First-principles data

Compound, Symmetry, System, Functional, Remark, Result
triclinic Ba2 Br1 C1 Cl1 N2, "P1, no. 1", -, HSE06, -, calculated band gap 5.09 eV
tetragonal As2 Co2 La1 (101), "I4/mmm, no. 139", 7.5 Å film, optB86b-vdW, -, work function 4.43 eV
orthorhombic Al1 Ga1 N1 P1, "Pmn2₁, no. 31", "neutral Ga antisite on the P site, 32-atom cell, from the pure elements", LDA, doubtful: it includes the strain energy of another functional's geometry, formation energy 2.20 eV
monoclinic Ca1 La4 Mg1 Se6, "P2/m, no. 10", -, PBEsol, -, formation energy -1.86 eV/atom
rhombohedral C4 Ta3 Ti5, "R3m, no. 160", "neutral vacant Ti site (site 3 of 3), 24-atom cell, from the pure elements", r2SCAN+SOC, doubtful: it includes the strain energy of another functional's geometry, formation energy 4.57 eV
tetragonal In2 Pd3 Sc1, "P4/mmm, no. 123", -, r2SCAN, -, lattice constant a 3.328 Å; lattice constant c 9.572 Å; density 9.303 g/cm³; mean distance to the nearest neighbour 2.833 Å; mean distance from Pd to its 8 nearest neighbours 2.843 Å
2H-tungsten ditelluride, "P6₃/mmc, no. 194", "substitutional Zr on the W site, 1 in 8", r2SCAN+rVV10, -, substitution energy -1.78 eV
TiPtO4, I41md, -, MACE-MPA-0+D3(BJ) (machine-learned potential), -, lowest optical phonon at the zone centre (negative if imaginary) 98.23 cm⁻¹
monoclinic Ca1 O5 Ru2 S1, "Cm, no. 8", -, r2SCAN, doubtful: it includes the strain energy of another functional's geometry, formation energy -1.38 eV/atom
rhombohedral Al9 Cu4 Pt2, "R3, no. 146", "neutral vacant Al site (site 4 of 5), 30-atom cell, from the pure elements", r2SCAN, -, formation energy 1.22 eV
tetragonal Ca1 Mg8 Rh4, "I4/mmm, no. 139", -, PBEsol, "doubtful: the average over energy may be far from the value at the Fermi level itself, and can even change the other way", density of states within about 0.4 eV of the Fermi level 0.525 states/eV per atom
trigonal C1 N1 Si2 Ti4, "P3̄m1, no. 164", -, PBEsol, -, density of states within about 0.4 eV of the Fermi level 0.404 states/eV per atom
rhombohedral Mg1 Pd4 Sc2 Sn1 (112̄0), "R3̄m, no. 166", 4.6 Å film, WC, doubtful, density of states within about 0.2 eV of the Fermi level 0.502 states/eV per atom
LaRu2GeN, Cmcm, "(100) surface, 5.9 Å film", r2SCAN, -, density of states within about 0.2 eV of the Fermi level 0.643 states/eV per atom
Ca2Ir2In, P4/mbm, -, PBEsol, -, calculated band gap 0.00 eV
In2MnTi2S6, C2/m, -, PBEsol, -, density of states within about 0.4 eV of the Fermi level 0.529 states/eV per atom; spin polarisation near the Fermi level 9.06 %; largest spin moment on one atom 3.258 μB
cubic Al2 Hf6 N1, "Fm3̄m, no. 225", -, PBEsol, -, density of states within about 0.4 eV of the Fermi level 0.780 states/eV per atom
La2NiGeO6, C2/m, "Si substituting for Ge, 1 in 4", PBEsol+DMFT, not the ground state, largest lasting moment of a d shell in the paramagnet 1.859 μB; largest instantaneous moment of a d shell 1.901 μB
orthorhombic Co1 Fe1 Ni3 (001), "Cmcm, no. 63", 5.2 Å film, PBEsol, -, magnetic moment 1.38 μB/atom
Z phase (NbCrN), -, "(101) facet, 11.1 Å film", vdW-DF-cx, -, work function 3.82 eV
orthorhombic O3 Sr1 Tc1, "Imma, no. 74", "neutral vacant Sr site, 30-atom cell", OFR2, -, density of states within about 0.4 eV of the Fermi level 0.617 states/eV per atom
tetragonal Pt1 Rh4 Ti5 (110), "P4/mmm, no. 123", 8.2 Å film, HSEsol, -, work function 4.41 eV
orthorhombic I3 In1 Sn1, "Cmcm, no. 63", "substitutional S on the I site (site 2 of 2), 1 in 18", BEEF-vdW, -, net spin moment of the cell 1 μB; largest spin moment on one atom 0.283 μB
tetragonal Bi4 Pd1 Rh1 (101), "P4/mmm, no. 123", 15.4 Å film, r2SCAN, -, mean distance to the nearest neighbour 2.866 Å; distance between the film's outermost nuclei 13.58 Å; shortest distance between two atoms 2.812 Å